First-principles data

formula  symmetry  case  theory  result
monoclinic ScHf₃Si₄  Pm  -  r²SCAN  average volume per atom 17.1 Å3/atom
monoclinic Mg₃ZnGa₃  C2/m  -  r²SCAN, with independent particles  k_film(365 nm) 4.00; real part of the film's complex refractive index at 365 nm 1.34
tetragonal AgAl₃As₂Se₂  P4̄m2  -  DD-RSH-CAM with spin-orbit coupling  computed DD-RSH-CAM minimum direct gap minus fundamental gap 0.00 eV
monoclinic InAsTe₃(101) surface  P2₁/m  -  r²SCAN  work function Φ 4.71 eV
tetragonal Lu₂TeO₆  P4₂/mnm  -  r²SCAN with independent particles and HSE06's gap, at 589 nm  Δn at 589 nm (for hν < direct Eg) 0.084; index of refraction at λ = 589 nm (if hν is below the direct bandgap) 1.95
trigonal Ga₃SiCN₃  P3m1  -  r²SCAN+rVV10  net magnetization 0.00 Bohr magnetons per atom
chalcopyrite LiInTe2  I-42d  (101) surface  r²SCAN  surface energy σ 0.36 J m⁻²
NaMnGe2O6  C2/c  -  r²SCAN+U  ρ_calc 4.56 g cm⁻³; formation energy ΔEcp relative to the most competing phases 3 meV atom⁻¹